Computed values

Cu₂Ba₂STeSe (Cm, No. 8) was studied in HSE06 (remark: doubtful: it includes the strain energy of another functional's geometry), where its energy of mixing from Ba2Cu2SSe2 and Ba2Cu2STe2 in the C2/m structure equals 7.049 meV/atom.